Calculated properties

Tricarbonyl(trimethylenemethane)ruthenium adsorbed on a full inhibitor layer of isopropanol (bound by iPrOH → C3H7O* + ½ H2; 5.0 per nm²) on clean TiN(100) surface (1.78 nm² cell) was studied in r²SCAN+rVV10, where its d_min(C_molecule–H_inhibitor) equals 2.78 Å, its precursor Ru height above the top non-hydrogen atom of the undisturbed layer equals 3.3 Å and its net Bader charge of the adsorbed molecule equals -0.01 e.